{"formula": "S", "sg": "P3121", "xc": "DFT (LDA)", "remark": "doubtful: it relaxed to a cell whose proportions differ from the given one's by over 8%", "K0 [GPa]": 24, "measured": "S (orthorhombic, Fddd): bulk modulus = 7.7 GPa"}
{"formula": "LiOsCa2O6", "sg": "Fm-3m", "xc": "DFT (r2SCAN)", "N(E) within ~0.2 eV of EF [states/eV per atom]": 0.414}
{"formula": "InGa3Al2N6", "sg": "P3m1", "case": "-2.25% biaxial strain in the (0001) plane", "xc": "DFT-PBE", "calculated band gap [eV]": 0.95}
{"formula": "Ge4SnC3", "sg": "P3m1", "xc": "PET-OMAD-S (machine-learned potential)", "formation energy per atom [eV per atom]": 0.63}
{"formula": "monoclinic ordered Sc₀.₇₅In₀.₂₅N", "sg": "P2₁/m, #11", "case": "ε_[100] = -0.75%, uniaxial", "xc": "SCAN", "CBM effective mass [mₑ]": 0.47}
{"formula": "monoclinic Y₃In₂Al₂GaN₈", "sg": "Cm, #8", "case": "ε_[100] = -1.2%, uniaxial", "xc": "DFT-PBEsol", "largest Al–ligand distance in the first coordination shell [Å]": 2.219, "avg. transverse strain εT [%]": 0.207}
{"formula": "GaS", "case": "2D slab", "xc": "DFT-PBEsol", "CBM depth below vacuum [eV]": 3.84}
{"formula": "orthorhombic HfTa₃Si₄", "sg": "Pmm2, #25", "xc": "DFT-PBEsol", "N(E) within ~0.2 eV of EF [states/eV per atom]": 0.408}
{"formula": "cuprite (Cu₂O)", "case": "+2.4% (001) biaxial strain", "xc": "DFT (r2SCAN)", "harmonic mean of the directional hole effective masses [mₑ]": 0.526, "strain energy [meV per atom]": 2.477, "mean in-plane normal stress in the tension-positive convention [GPa]": 1.021, "measured": "unstrained Cu2O (Pn-3m): hole mass = 0.58 m_e (cyclotron resonance)"}
{"formula": "monoclinic GeSi₅", "sg": "C2/m, #12", "case": "ε_[010] = +2%, uniaxial", "xc": "optB88-vdW", "calculated minimum direct energy gap [eV]": 0.716}
{"formula": "monoclinic TaNbNi₂Al₄", "sg": "Cm, #8", "case": "+2.25% (001) biaxial strain", "xc": "DFT-PBEsol", "N(E) within ~0.2 eV of EF [states/eV per atom]": 0.778, "strain energy [meV per atom]": 6.061, "mean in-plane normal stress in the tension-positive convention [GPa]": 2.914}
{"formula": "orthorhombic Mo₂Pt₃Pd", "sg": "Pmm2, #25", "case": "under biaxial strain of +2% in the (001) plane, other dimensions fixed", "xc": "DFT-PBEsol", "calculated band gap [eV]": 0.00}
{"formula": "monoclinic Ti₄AlSiC₂", "sg": "Pm, #6", "case": "pressure: 10 GPa", "xc": "DFT-PBEsol", "cell volume per atom [Å^3/atom]": 12.4}
{"formula": "tetragonal Pb₂SnHfO₆", "sg": "P4/mmm, #123", "case": "with the lattice vectors of Pb₂SnTiO₆", "xc": "DFT-PBE", "nearest-neighbor distance averaged over all atoms [Å]": 2.185, "average distance from the Hf site to its 6 nearest neighbors [Å]": 2.029}
{"formula": "cubic NbMg", "sg": "Pm3̄m, #221", "xc": "DFT-PBE", "cell volume per atom [Å^3/atom]": 18.9}
{"formula": "tetragonal ZnCr₂O₄", "sg": "I4₁/amd, #141", "case": "+2.25% (001) biaxial strain", "xc": "hybrid DFT (HSE06)", "calculated minimum direct energy gap [eV]": 4.262, "largest single-site spin moment (m_max) [μB]": 2.856}
{"formula": "Ge2SbGaTe5", "sg": "P3m1", "xc": "vdW-DF-C09", "cell volume per atom [Å^3/atom]": 28.4}
{"formula": "Mo2S2SeTe", "sg": "P3m1", "xc": "DFT (LDA)", "CBM effective mass [mₑ]": 0.57}
{"formula": "trigonal WSiC₂", "sg": "P3m1, #156", "case": "-3% (0001) biaxial strain", "xc": "SevenNet-0 (machine-learned potential)", "strain energy [meV per atom]": 20.26, "mean in-plane normal stress in the tension-positive convention [GPa]": -10.26}
{"formula": "V2N", "sg": "P42/mnm", "xc": "DFT-PBE", "formation energy per atom [eV per atom]": -0.91, "measured": "V2N (P-31m): formation enthalpy = -264.5 kJ/mol (298 K)"}
{"formula": "CdHgBe2S4", "sg": "P3m1", "xc": "DFT-PBEsol", "remark": "doubtful", "mean clamped-ion dielectric constant": 6.842}
{"formula": "orthorhombic Ta₂NbSi₆", "sg": "C222, #21", "case": "+2% (001) biaxial strain", "xc": "DFT (r2SCAN)", "remark": "doubtful: the average over energy may be far from the value at the Fermi level itself, and can even change the other way", "N(E) within ~0.2 eV of EF [states/eV per atom]": 0.330}
{"formula": "cubic La₃Pt₃Bi₄", "sg": "I4̄3d, #220", "xc": "optB88-vdW", "N(E) within ~0.4 eV of EF [states/eV per atom]": 0.797}
{"formula": "NaFeN", "sg": "P63mc", "case": "-0.5% biaxial strain in the (10-10) plane", "xc": "DFT-PBEsol", "cell volume per atom [Å^3/atom]": 12.4}